## Fe3Ge (No. 225), -1.2% axial strain in the [111] direction
DFT-PBEsol results
softest optical mode frequency at q = 0 (negative if unstable): 219.0 cm^-1